compound  symmetry  theory  density [g/cm³]  energy above competing phases [meV/atom]  cohesive energy [eV/atom]
MoTe2O7  P21/c  r2SCAN meta-GGA  5.13  -9  4.48